1. hexagonal Bi2 Co1 Y6 in P-62m: LDA magnetic moment per atom 0.0 μB/atom
2. trigonal cesium hexafluorostannate (Cs<sub>2</sub>SnF<sub>6</sub>) in P-3m1: G0W0 with spin-orbit coupling calculated band gap 10.2 eV
3. monoclinic Li1 Mg1 O4 Sb1 in C2/m, compare: mixture: PBEsol against the same mixture ΔE vs. competing-phase mixture (PBEsol) 37 meV atom⁻¹
4. hexagonal Ca1 La1 Ni4 Zn6 in P6/mmm, nonmagnetic calculation: r2SCAN V/N 16 Å^3/atom